Within DFT (r2SCAN), Si_i migration in Y2O3 (bixbyite, charge state 0) (remark: this method missed its lab check) is found to have a three-dimensional diffusion barrier of 1.48 eV.
The point defect Nd_Ga in BaNdGaO4 (space group P2_12_12_1) (under the most favorable growth conditions for the defect) was studied in r²SCAN with HSE06 band edges, where its E_form at the VBM (q = +2) equals 0.55 eV, its E_form at the VBM (q = +1) equals 0.83 eV, its E_form at the VBM (q = 0) equals 1.75 eV, its E_form at the VBM (q = -1) equals 6.55 eV and its E_form at the VBM (q = -2) equals 10.56 eV.
Within DFT (r2SCAN), the (100) surface plane of KAu(IO3)4 (space group C2) (half a layer of O termination above half a layer of O and I, from the bulk band edges) is found to have an electron affinity (EA) of 5.49 eV.
The (11-21) surface of LaMgGa (space group P-62m) (ending in 2 Ga over 2 La) was studied in DFT (r2SCAN), where its electron work function equals 3.48 eV.
Within DFT (r2SCAN), the (0001) surface plane of Zr5C4 (space group R-3m) (Zr termination above C) is found to have a surface formation energy of 1.34 J/m².
Within hybrid DFT (HSE06), a chemically disordered alloy of Ru0.133Al0.867P (space group F-43m) is found to have a computed band-gap energy of 0.49 eV.
Within r²SCAN with HSE06 band edges, Si on N's site in Ca4(CN2)N2 (space group Pnma) (site 4c at 0.45 0.25 0.13) (remark: further charges may be stable) is found to have an E(0/-) - E_VBM of 0.65 eV and an E_CBM - E(0/-) of 2.14 eV.
Within DFT (r2SCAN), the (001) surface of InNbO4 (space group C2/m) (ending in O over O and InO, from the bulk band edges) is found to have an electron affinity (EA) of 2.94 eV.
Within hybrid DFT (HSE06), the Ga_Cd–In_Cd center in sphalerite-type CdTe is found to have a complex binding energy (Fermi level at the valence band maximum, positive means attraction) of -0.31 eV, a complex binding energy (Fermi level in the middle of the gap, positive means attraction) of -0.31 eV, a complex binding energy (Fermi level at the conduction band minimum, positive means attraction) of 0.02 eV and a complex binding energy (neutral pair from neutral constituents, positive means attraction) of 0.02 eV.
The point defect Va_Nd in TlNdS2 (space group R-3m) (under the most favorable growth conditions for the defect) was studied in r²SCAN+rVV10 with HSE06 band edges (remark: further charges may be stable), where its formation energy with the Fermi level at midgap equals -0.34 eV.
The point defect P_i in anti-bixbyite Mg3P2 was studied in r²SCAN with HSE06 band edges (remark: further charges may be stable), where its zero-phonon line (ZPL) for electron capture at q = +3 equals 1.36 eV, its Franck-Condon shift dFC for capture of an electron by a center of charge +3 equals 0.57 eV, its mean phonon energy ħω for electron capture at q = +3 equals 28 meV, its Huang–Rhys factor (lower bound) for electron capture in the +3 charge state equals 20.6, its classical barrier for electron capture by multiphonon emission at a center of charge +3 equals 0.27 eV and its photoluminescence peak energy for radiative recombination of a conduction-band electron with the defect in charge state +3 equals 0.79 eV.
Within r²SCAN+rVV10, the neutral point defect Va_Sn in ilmenite-type TiSnO3 (at the Sn-rich extreme) is found to have a formation enthalpy of 2.55 eV.
The (001) surface plane of MgSnF4 (space group P-1) (Sn termination above 2 F) was studied in DFT (r2SCAN), where its azimuthally averaged tensile surface stress equals 0.1 N/m.
A chemically disordered alloy of Zn0.514Hg0.486Te (space group F-43m) was studied in r²SCAN+rVV10, where its mean atomic volume equals 31.1 Å^3/atom.
Within r²SCAN with HSE06 band edges, the point defect Cr_Zn in CdZn3S4 (space group P-43m) (under the most favorable growth conditions for the defect) (remark: further charges may be stable) is found to have a formation energy with the Fermi level at midgap of 0.86 eV.
Within DFT (r2SCAN), a self-trapped hole polaron in Li2(OH)I (space group Pnma) is found to have an energy gain upon self-trapping of 0.71 eV, a height of the level above the top of the valence band of 2.13 eV, a structural distortion energy ΔE_dist of 1.42 eV and an activation energy for hopping of 0.19 eV.